When TaZr₂TiN₄ (Pmm2) (same cell size and shape as HfZr₂TiN₄) is calculated with r²SCAN, the resistivity ρ at 300 K is 29.0 μΩ cm.
When C54 titanium disilicide (-1.6% equibiaxial strain in (100)) is calculated with r²SCAN, the resistivity ρ at 300 K is 10.1 μΩ cm. As measured, unstrained TiSi2 (Fddd) has a resistivity of 15 μΩ cm (bulk).
We ran PBEsol on Zn₃AgCu₂ (P4/mmm) and found that its resistivity ρ at 300 K is 5.0 μΩ cm.
When Sc₃S₄ (I4/mmm) (+1.6% equibiaxial strain in (100)) is calculated with PBEsol, the resistivity ρ at 300 K is 26.2 μΩ cm.
We ran PBEsol on WRu3 (Pmm2) and found that its resistivity ρ at 300 K is 15.6 μΩ cm.
We ran PBEsol on Nb₂Ta₄Mo₃ (P-3m1) (same cell size and shape as Nb₂W₄Mo₃) and found that its resistivity ρ at 300 K is 8.8 μΩ cm.
When CaCu₂SiAs (I4mm) is calculated with r²SCAN, the resistivity ρ at 300 K is 12.8 μΩ cm.
We ran r²SCAN on SrMgPdZn (R3m) and found that its resistivity ρ at 300 K is 16.5 μΩ cm.
When ordered W₀.₅Mo₀.₅Pt (Pmm2) is calculated with r²SCAN, the resistivity ρ at 300 K is 18.0 μΩ cm.
We ran r²SCAN on CaZnCuGe2 (I-4m2) and found that its resistivity ρ at 300 K is 10.7 μΩ cm.
We ran r²SCAN on LaAg₂Al₂ (I4/mmm) and found that its resistivity ρ at 300 K is 18.5 μΩ cm.
When AuAgCu (I4mm) is calculated with PBEsol, the resistivity ρ at 300 K is 2.9 μΩ cm.
When HfVInN (P-3m1) (same cell size and shape as HfTiInN) is calculated with PBEsol, the resistivity ρ at 300 K is 65.6 μΩ cm.
When ZrAgGe₂ (P4/nmm) is calculated with PBEsol, the resistivity ρ at 300 K is 27.2 μΩ cm.
We ran PBEsol on Nb₂ZrC₃ (Immm) and found that its resistivity ρ at 300 K is 19.7 μΩ cm.
We ran r²SCAN on Sc₃C (P6₃/mcm) and found that its resistivity ρ at 300 K is 62.0 μΩ cm.
We ran r²SCAN on Ta3NbW2Cu2 (Pmm2) and found that its resistivity ρ at 300 K is 35.9 μΩ cm.
When TaNb₂Ru (F-43m) (same cell size and shape as TaV₂Ru) is calculated with PBEsol, the resistivity ρ at 300 K is 6.3 μΩ cm.
When Ti₂PtSi₂ (Immm) is calculated with r²SCAN, the resistivity ρ at 300 K is 30.2 μΩ cm.
When TaNbC (P31m) is calculated with r²SCAN, the resistivity ρ at 300 K is 35.3 μΩ cm.
When YRhPO (P4/nmm) is calculated with PBEsol, the resistivity ρ at 300 K is 51.5 μΩ cm.
When Ta2Nb2CN (P-3m1) is calculated with PBEsol, the resistivity ρ at 300 K is 18.6 μΩ cm.
When Y₂AuPd (Fm-3m) (same cell size and shape as Y₂RhPd) is calculated with PBEsol, the resistivity ρ at 300 K is 21.1 μΩ cm.
When V₂PdN (P6₃/mmc) (same cell size and shape as Ti₂PdN) is calculated with PBEsol, the resistivity ρ at 300 K is 20.8 μΩ cm.